Computed values

compound, space group, system, functional, remark, result
TiN (titanium mononitride), Fm-3m, "freestanding (100) thin film (t = 1.91 nm), number of atomic layers N = 9", r²SCAN, -, "electronic density of states at the Fermi energy, N(EF) 0.384 states/(eV atom)"
polar orthorhombic (Pca21) HfO2 with Ca on 6.25% of the cation sites and compensating vacancies on 3.12% of the O sites, -, "(001) film at 0% biaxial strain, one quasi-random Hf30Ca2O62 cell, single domain, axis 1 the long one and 3 along the polarization as counted from fluorite", r2SCAN+rVV10, not checked against measurements, elastic constant C44 90 GPa; elastic constant C55 82 GPa; elastic constant C66 116 GPa
"free-standing Hf0.5Zr0.5O2 slab (parent phase: polar orthorhombic Pca21, orientation: (101), cation layers: 6)", -, "polar axis along c, alternating Hf and Zr planes, 3 H2O adsorbed on each surface and 1 H⁺ transferred from the positive to the negative surface per 37 Å² cell", LDA on r2SCAN+rVV10 geometries, not checked against measurements; sensitive to the arrangement of H, vacuum level offset ΔE_vac (positive polar face minus negative polar face) 1.07 eV
perovskite cell of 8 SrTiO3 units with 7 of its strontium atoms replaced by barium, -, "one special quasirandom structure, stress-free geometry, space group R3m, pseudocubic a ≤ b ≤ c, mechanically clamped single domain at 0 K", DFT-LDA, "the same calculation in r2SCAN+rVV10 missed its lab check; seems to include a switch that may be irreversible; the cell is polar, so this may be a frozen ferroelectric's response; omits the quantum motion that keeps real SrTiO3 non-polar", "effective dielectric constant along the c axis over a ±1 MV/cm field range 257; P_ind (1 MV/cm, c axis, stiffer polarity) 6.68 μC/cm2; charged energy density at 1 MV/cm along c, in the less polarisable sense 3.00 J/cm³; polarization change ΔP from 0 to 1 MV/cm along the softer of the ±c directions 38.69 μC/cm2; energy storage density at 1 MV/cm in the softer direction along the c axis 3.37 J/cm³"